Computed values

Hg₂GeSiAs₄ [I4̄, tetragonal], +2% uniaxial strain along [001], other dimensions held by r²SCAN → mean nearest-neighbour distance 2.468 Å, shortest center-to-vertex distance in the Ge coordination polyhedron 2.473 Å, longest Ge–neighbour distance in the first coordination sphere 2.473 Å
Sr2NbO4 [I4/mmm], +2% uniaxial strain along [110], other dimensions held by r²SCAN → mean nearest-neighbour distance 2.153 Å, shortest center-to-vertex distance in the Sr coordination polyhedron 2.434 Å, longest Sr–neighbour distance in the first coordination sphere 2.434 Å
GaS [Pnnm] by GGA-PBEsol (remark: doubtful) → mean nearest-neighbour distance 2.326 Å, cell length a 4.595 Å, b lattice parameter 9.582 Å, Ga–neighbour distance averaged over the 4 closest atoms 2.372 Å
AgSbSe [C2/m, monoclinic], on the lattice of AgSbTe by r²SCAN → mean nearest-neighbour distance 2.668 Å, mean distance d_avg of the 5 nearest atoms from the Se site 2.823 Å
monoclinic gallium oxide, -4.5% biaxial strain in the (001) plane, other dimensions held by r²SCAN → mean nearest-neighbour distance 1.829 Å, shortest center-to-vertex distance in the Ga coordination polyhedron 1.810 Å, longest Ga–neighbour distance in the first coordination sphere 1.997 Å
AuLiBa₂As₂ [P6̄m2, hexagonal], +2% biaxial strain in the (10-10) plane, other dimensions held by r²SCAN → mean nearest-neighbour distance 2.936 Å, shortest center-to-vertex distance in the As coordination polyhedron 2.646 Å, longest As–neighbour distance in the first coordination sphere 2.691 Å
AgPdZr₄ [Cmmm, orthorhombic], on the lattice of Zr4PdCu by r²SCAN → mean nearest-neighbour distance 2.914 Å, mean distance d_avg of the 12 nearest atoms from the Ag site 3.021 Å
L12 AgCu3 [Pm-3m], on the lattice of PdCu3 by r²SCAN → mean nearest-neighbour distance 2.597 Å, mean distance d_avg of the 12 nearest atoms from the Ag site 2.597 Å
calcium hexafluorotitanate (CaTiF₆) [Fm3̄m, cubic], +2% uniaxial strain along [110], other dimensions held by r²SCAN → mean nearest-neighbour distance 1.921 Å, shortest center-to-vertex distance in the F coordination polyhedron 1.871 Å, longest F–neighbour distance in the first coordination sphere 1.877 Å
RbAgTl2BrCl3 [Pm], on the lattice of RbKTl2BrCl3 by r²SCAN → mean nearest-neighbour distance 2.907 Å, mean distance d_avg of the 6 nearest atoms from the Ag site 3.154 Å
η-Sn₄Au [Ccce, orthorhombic], +1.6% biaxial strain in the (010) plane, other dimensions held by r²SCAN → mean nearest-neighbour distance 2.913 Å, shortest center-to-vertex distance in the Sn coordination polyhedron 2.913 Å, longest Sn–neighbour distance in the first coordination sphere 3.106 Å
CrV₄ [R3̄m, rhombohedral], +2.25% shear strain between [11-20] and [0001] by r²SCAN → mean nearest-neighbour distance 2.499 Å, shortest center-to-vertex distance in the V coordination polyhedron 2.484 Å, longest V–neighbour distance in the first coordination sphere 2.958 Å
ordered GaTe₀.₇₅Se₀.₂₅ [Pm, monoclinic], +3% shear strain between [100] and [010] by r²SCAN+D3(BJ) → mean nearest-neighbour distance 2.513 Å, shortest center-to-vertex distance in the Ga coordination polyhedron 2.425 Å, longest Ga–neighbour distance in the first coordination sphere 2.683 Å
Pt₉NiMn₂ [P3̄m1, trigonal], +2.4% biaxial strain in the (0001) plane, other dimensions held by GGA-PBEsol → mean nearest-neighbour distance 2.738 Å, shortest center-to-vertex distance in the Ni coordination polyhedron 2.739 Å, longest Ni–neighbour distance in the first coordination sphere 2.792 Å
CdPbSe₂ [R3m, rhombohedral], on the lattice of PbHgSe2 by r²SCAN+rVV10 → mean nearest-neighbour distance 2.757 Å, mean distance d_avg of the 3 nearest atoms from the Cd site 2.687 Å
Ti₂LaSi₂N [I4/mmm, tetragonal], on the lattice of LaRu2Si2N by r²SCAN → mean nearest-neighbour distance 2.091 Å, mean distance d_avg of the 4 nearest atoms from the Ti site 2.395 Å
wurtzite-stannite copper zinc silicon sulfide, +1.5% biaxial strain in the (001) plane, other dimensions held by r²SCAN → mean nearest-neighbour distance 2.216 Å, shortest center-to-vertex distance in the Cu coordination polyhedron 2.295 Å, longest Cu–neighbour distance in the first coordination sphere 2.336 Å
zinc-blende beryllium selenide [F4̄3m, cubic], +4.5% shear strain between [001] and [110] by r²SCAN → mean nearest-neighbour distance 2.210 Å, shortest center-to-vertex distance in the Be coordination polyhedron 2.210 Å, longest Be–neighbour distance in the first coordination sphere 2.267 Å
ordered HgS₀.₈Te₀.₂ [I4̄m2, tetragonal], on the lattice of Cd5S4Te by GGA-PBEsol → mean nearest-neighbour distance 2.559 Å, mean distance d_avg of the 4 nearest atoms from the Hg site 2.582 Å
Li2Cu [I4/mmm], on the lattice of Ag2Cu by r²SCAN → mean nearest-neighbour distance 2.604 Å, mean distance d_avg of the 12 nearest atoms from the Li site 2.860 Å
TlBa₂IO₆ [R3, rhombohedral], on the lattice of Sr2TlIO6 by r²SCAN → mean nearest-neighbour distance 2.125 Å, mean distance d_avg of the 6 nearest atoms from the Ba site 2.867 Å
AgAuF₆ [R3̄, rhombohedral] by r²SCAN (remark: doubtful: two programs disagree under PBEsol) → mean nearest-neighbour distance 1.989 Å
Zr₃HfSe₆Te₂ [P3m1, trigonal], +1.5% biaxial strain in the (0001) plane, other dimensions held by r²SCAN+D3(BJ) → mean nearest-neighbour distance 2.731 Å, shortest center-to-vertex distance in the Te coordination polyhedron 2.888 Å, longest Te–neighbour distance in the first coordination sphere 2.913 Å
CdZnBa [C2/m, monoclinic] by GGA-PBEsol (remark: doubtful) → mean nearest-neighbour distance 2.942 Å
Al₂CuCo₃ [P4mm, tetragonal], +3% biaxial strain in the (001) plane, other dimensions held by GGA-PBEsol → mean nearest-neighbour distance 2.469 Å, shortest center-to-vertex distance in the Cu coordination polyhedron 2.519 Å, longest Cu–neighbour distance in the first coordination sphere 3.026 Å
Zn2Sb [P63/mmc], on the lattice of Au2Sb by GGA-PBEsol → mean nearest-neighbour distance 2.745 Å, mean distance d_avg of the 7 nearest atoms from the Zn site 2.805 Å
cadmium sulfide (CdS) [P4₂/mnm, tetragonal], -3.6% uniaxial strain along [110], other dimensions held by r²SCAN → mean nearest-neighbour distance 2.486 Å, shortest center-to-vertex distance in the S coordination polyhedron 2.480 Å, longest S–neighbour distance in the first coordination sphere 2.560 Å
CsRbBi2S4 [C2], +2.4% shear strain between [100] and [010] by HSE → mean nearest-neighbour distance 2.756 Å, shortest center-to-vertex distance in the Cs coordination polyhedron 3.462 Å, longest Cs–neighbour distance in the first coordination sphere 3.534 Å
AgCu₂B [R3m, rhombohedral], on the lattice of Pd2AgB by r²SCAN → mean nearest-neighbour distance 2.294 Å, mean distance d_avg of the 3 nearest atoms from the Cu site 2.092 Å
InLaSe₂ [Amm2, orthorhombic], on the lattice of LaInTe2 by GGA-PBEsol → mean nearest-neighbour distance 2.951 Å, average Se-site bond length (first coordination sphere) 3.182 Å
V₂Te [P4/nmm, tetragonal], on the lattice of Ta2Te by r²SCAN+D3(BJ) → mean nearest-neighbour distance 2.462 Å, average V-site bond length (first coordination sphere) 2.921 Å
CdGa2O4 [Fd-3m], on the lattice of ZnGa2O4 by r²SCAN → mean nearest-neighbour distance 1.963 Å, mean distance d_avg of the 4 nearest atoms from the Cd site 2.053 Å